Calculations on the (10-10) surface of Zr3Co2PdAl3 (space group P-62m) (6.0 Å film) with vdW-DF-cx (remark: doubtful: it includes the strain energy of another functional's geometry) yield a surface energy per unit area of 2.55 J m-2.
With GGA-PBEsol, we obtain for the (11-20) surface of Al2PSb (space group R3m) (8.2 Å film) a surface energy per unit area of 0.62 J m-2.